At the PW91 level, Mo at the Ta position (MoTa) in ordered KTa$_{0.5}$Nb$_{0.5}$O$_3$ (P4/mmm, no. 123) (1 in 4) (remark: doubtful) shows a total magnetic moment per cell of 0.333 μB and a highest spin magnetic moment among all atomic sites of 0.107 μB.